First-principles data

Formula, Case, Theory, Remark, Result
"adsorbed Ti(CH2)Cl3 splitting into adsorbed TiCl3 and CH2 on the C54-TiSi2(131) slab (Si/Ti-terminated, axes a < b < c)", -, rev-vdW-DF2, this method missed its lab check, "intrinsic activation energy of the surface step, from the adsorbed reactant 0.56 eV"
decomposition of chemisorbed or physisorbed HfI3 to surface-bound HfI2 and I on Hf/N-terminated HfN(100), -, r2SCAN+rVV10//rev-vdW-DF2, the same calculation in rev-vdW-DF2 missed its lab check, "intrinsic activation energy of the surface step, from the adsorbed reactant 0.26 eV"
dissociation of adsorbed HCOOH into adsorbed HCO and OH on Ru(10-15) with 1.8 ethylcyclopentadienyl (EtCp) per nm² already adsorbed, 1.69 nm² cell, r2SCAN+rVV10//rev-vdW-DF2, the same calculation in rev-vdW-DF2 missed its lab check on clean surfaces' barriers; an adsorbed state may be short-lived, "intrinsic activation energy of the surface step, from the adsorbed reactant 0.57 eV"
the reaction Ta(NH2)I5* → Ta(NH)I5* + H* on N-terminated ε-TaN(10-11), -, RPBE//rev-vdW-DF2, "only an estimate, as no saddle converged", "intrinsic activation energy of the surface step, from the adsorbed reactant 0.41 eV"
the reaction AlCl3* → AlCl2* + Cl* on Al/Ni-terminated NiAl(110) precovered with 3.0 (EtCp) per nm², 1.64 nm² cell, optB88-vdW//rev-vdW-DF2, the same calculation in rev-vdW-DF2 missed its lab check on clean surfaces' barriers, "intrinsic activation energy of the surface step, from the adsorbed reactant 0.52 eV"
the reaction Ru(EtCp)2* → Ru(EtCp)* + (EtCp)* on Al/Ru-terminated RuAl(110), -, r2SCAN+rVV10//rev-vdW-DF2, the same calculation in rev-vdW-DF2 missed its lab check; the saddle is mainly another motion than the bond's breaking; the slab's lower magnetic state isn't used, "intrinsic activation energy of the surface step, from the adsorbed reactant 1.97 eV; Ea,app (from the gas-phase reactant) 0.46 eV"
CH3OH* → CH3* + OH* over Rh(211) precovered with acetylacetonate at 1.7 nm⁻², "1.78 nm² cell, acac: acetylacetonate", optB88-vdW//rev-vdW-DF2, the same calculation in rev-vdW-DF2 missed its lab check on clean surfaces' barriers, "intrinsic activation energy of the surface step, from the adsorbed reactant 1.64 eV; reverse activation barrier from the separately adsorbed products 2.21 eV; Ea,app (from the gas-phase reactant) 0.52 eV"
elementary step (CH3)2NNH2* → CH3N(CH2)NH2* + H* on EtCp-covered Ir(111) (1.9 EtCp nm⁻²), 1.61 nm² cell, RPBE//rev-vdW-DF2, -, "intrinsic activation energy of the surface step, from the adsorbed reactant 0.79 eV"
"surface Ni(CH2CHCH2)2 splitting into Ni(CH2CHCH2) and CH2CHCH2, all adsorbed, on Ni/Si-terminated NiSi(111) precovered with 5.2 CH3 per nm²", 1.16 nm² cell, rev-vdW-DF2, "this method missed its lab check on clean surfaces' barriers; the saddle has no imaginary mode on a rigid slab; the surface itself rearranges; the layer rearranges into a higher form than its reference, and a lower one may exist; getting through the layer probably has a higher barrier; the saddle is mainly another motion than the bond's breaking", "intrinsic activation energy of the surface step, from the adsorbed reactant 0.41 eV; Ea,app (from the gas-phase reactant) -0.07 eV"
elementary step BH2OC(CH3)(CHC(CH3)(O))(ads) → acac(ads) + BH2(ads) on the Ni(111) surface, acac: acetylacetonate, r2SCAN+rVV10//rev-vdW-DF2, "the same calculation in rev-vdW-DF2 missed its lab check; a lower, chelated state may have been missed", "intrinsic activation energy of the surface step, from the adsorbed reactant 0.83 eV"
the reaction MoCp(CO)(NO)* → MoCp(NO)* + CO* on Mo(321), -, r2SCAN+rVV10//rev-vdW-DF2, the same calculation in rev-vdW-DF2 missed its lab check, "intrinsic activation energy of the surface step, from the adsorbed reactant 0.69 eV"
the reaction CH3C(CH)NH2* → CH2C(CH)NH2* + H* on Al/Cu-terminated θ-CuAl2(101), -, optB88-vdW//rev-vdW-DF2, the same calculation in rev-vdW-DF2 missed its lab check, "intrinsic activation energy of the surface step, from the adsorbed reactant 1.13 eV"
the reaction SiH3N(CH3)2* → N(CH3)2* + SiH3* on Si-terminated CoSi2(111) precovered with 5.4 Co per nm², 1.12 nm² cell, r2SCAN+rVV10//rev-vdW-DF2, the same calculation in rev-vdW-DF2 missed its lab check on clean surfaces' barriers; may include the slab's own magnetism; an adsorbed state may be short-lived; it may split as it lands, "intrinsic activation energy of the surface step, from the adsorbed reactant 1.51 eV"
SiFI3* → SiI3* + F* on Si-terminated HfSi(210) (b < c < a), -, r2SCAN+rVV10//rev-vdW-DF2, the same calculation in rev-vdW-DF2 missed its lab check; an adsorbate has partly split; it probably has a faster way to split, "intrinsic activation energy of the surface step, from the adsorbed reactant 1.47 eV"
"SiH3Cl* → SiH3* + Cl* on I-precovered, Si-terminated TaSi2(10-12) (6.5 I/nm²)", 1.53 nm² cell, optB88-vdW//rev-vdW-DF2, "the same calculation in rev-vdW-DF2 missed its lab check on clean surfaces' barriers; the surface itself rearranges; an adsorbed state may be short-lived; the barrier may be far too high, as the path may not begin at the reactant's lowest pose; the search may have missed a lower arrangement of the layer", "intrinsic activation energy of the surface step, from the adsorbed reactant 1.91 eV"
reaction Al(C2H5)2(Cp)* → Al(C2H5)2* + (Cp)* on Al/Cu-terminated η2-CuAl(001) (axes b < c < a), -, optB88-vdW//rev-vdW-DF2, "the same calculation in rev-vdW-DF2 missed its lab check; an adsorbate's ring lies on the surface, and has nearly left its metal", "intrinsic activation energy of the surface step, from the adsorbed reactant 0.35 eV"
the reaction NO* → N* + O* on Al-terminated D023-ZrAl3(110), -, rev-vdW-DF2, this method missed its lab check, "intrinsic activation energy of the surface step, from the adsorbed reactant 0.15 eV"
"MoOCl4* → MoOCl3* + Cl* on H-precovered, Si-terminated Mo3Si(110) (14.8 H/nm²)", 1.35 nm² cell, r2SCAN+rVV10//rev-vdW-DF2, "the same calculation in rev-vdW-DF2 missed its lab check on clean surfaces' barriers; the layer rearranges into a higher form than its reference, and a lower one may exist; it may split as it lands; the saddle has no imaginary mode on a rigid slab", "intrinsic activation energy of the surface step, from the adsorbed reactant 0.14 eV"
reaction Mo(N(CH3)2)4* → Mo(CH3NCH2)(N(CH3)2)3* + H* on Si-terminated tetragonal MoSi2(112) precovered with 3.6 N(CH3)2 per nm², 1.65 nm² cell, RPBE//rev-vdW-DF2, "the reactant is unbound in this method, so this means little", "intrinsic activation energy of the surface step, from the adsorbed reactant 1.98 eV"